Calculated properties

## Na3AlTe3 (space group C2/m)
r2SCAN+rVV10 results
energy of formation: -0.93 eV/atom

## HfAl4C4 (space group P-3m1)
DFT (r2SCAN) results
energy of formation: -0.41 eV/atom

## Al4 As4 Ni4 O19 (space group P1)
r2SCAN+U results
energy of formation: -2.01 eV/atom

## Ga1 Pd2 Sn3 (space group R-3m)
DFT (r2SCAN) results
energy of formation: -0.36 eV/atom

## Cs1 Hf1 N4 Re1 (space group R-3m)
r2SCAN+rVV10 results
energy of formation: -0.80 eV/atom

## Au1 Ba24 In16 P31 (space group P1)
HSEsol results
energy of formation: -0.94 eV/atom

## Mo1 O16 Si4 Zr3 (space group Pmm2)
DFT (r2SCAN) results
energy of formation: -3.13 eV/atom

## C3 O2 Zr4 (space group R-3m)
DFT (r2SCAN) results
energy of formation: -1.82 eV/atom

## AcTiO3 (space group I4/mcm)
DFT (r2SCAN) results
energy of formation: -3.52 eV/atom

## BaRh5Sb3 (space group Cmcm)
r2SCAN+rVV10 results
energy of formation: -0.59 eV/atom

## As2 O5 (space group P21/c)
DFT (r2SCAN) results
energy of formation: -1.15 eV/atom
measured: As2 O5 (orthorhombic, P212121): formation enthalpy = -924.9 kJ/mol (298.15 K)

## In8 Te1 (space group P-3m1)
r2SCAN+rVV10 results
energy of formation: -0.05 eV/atom